r²SCAN+rVV10 run on a free-standing (001) film of 2 cation layers cut from polar orthorhombic (Pca21) Hf0.5Zr0.5O2, polar axis c, Hf and Zr in alternate planes, with 2 H2O taken up on each face and 1 × (H⁺ taken off on the positive face and H⁺ added on the negative face) per 26 Å² cell (remark: not checked against measurements) finished: mean bond length of O bound to 2 cations (at the polarization's positive face) = 2.01 Å, mean Bader charge of O bound to 2 cations (at the polarization's positive face) = -1.29 e, mean bond length of OH bound to 2 cations (at the polarization's positive face) = 2.17 Å, mean Bader charge of OH bound to 2 cations (at the polarization's positive face) = -0.68 e
r²SCAN+rVV10 run on isolated slab with 4 metal-atom layers built from bulk ferroelectric Pca21 ZrO2 in the (001) orientation, polar axis c, with 2 H2O taken up on each face and 1 × (H⁺ taken off on the positive face and H⁺ added on the negative face) per 27 Å² cell (remark: not checked against measurements) finished: mean bond length of O bound to 2 cations (at the polarization's positive face) = 2.03 Å, mean Bader charge of O bound to 2 cations (at the polarization's positive face) = -1.30 e, mean bond length of OH bound to 2 cations (at the polarization's positive face) = 2.18 Å, mean Bader charge of OH bound to 2 cations (at the polarization's positive face) = -0.69 e
r²SCAN+rVV10 run on m-HfO2 (001) slab in vacuum (P21/c, 6 cation layers), bare (remark: not checked against measurements) finished: mean bond length of O bound to 2 cations (at the surface) = 2.03 Å, mean Bader charge of O bound to 2 cations (at the surface) = -1.28 e, mean bond length of O bound to 3 cations (at the surface) = 2.04 Å, mean Bader charge of O bound to 3 cations (at the surface) = -1.27 e, mean bond length of O bound to 4 cations (at the surface) = 2.23 Å, mean Bader charge of O bound to 4 cations (at the surface) = -1.36 e
r²SCAN+rVV10 run on (001) slab in vacuum with 6 cation layers cleaved from bulk α-PbO2-type SnO2 (space group Pbcn), indexed on a 4.7 × 5.7 × 5.2 Å cell, bare (remark: not checked against measurements) finished: mean bond length of O bound to 2 cations (at the surface) = 1.99 Å, mean Bader charge of O bound to 2 cations (at the surface) = -1.19 e, mean bond length of O bound to 3 cations (at the surface) = 2.13 Å, mean Bader charge of O bound to 3 cations (at the surface) = -1.26 e
r²SCAN+rVV10 run on self-supporting (001)-cut sheet of tetragonal anatase (I41/amd) TiO2 made up of 6 layers of cations, 2×2 cell, with 1 H2O taken up on each face per 57 Å² cell (remark: not checked against measurements) finished: mean bond length of O bound to 2 cations (at the surface) = 1.90 Å, mean Bader charge of O bound to 2 cations (at the surface) = -1.09 e, mean bond length of O bound to 3 cations (at the surface) = 1.95 Å, mean Bader charge of O bound to 3 cations (at the surface) = -1.20 e, mean bond length of OH bound to 1 cation (at the surface) = 1.81 Å, mean Bader charge of OH bound to 1 cation (at the surface) = -0.54 e